Computed values

PET-OMAD-S+D3(BJ) (machine-learned potential) gives PbHg$_2$BeTe$_4$ [R3m, rhombohedral] a volume of 32.1 Å³/atom.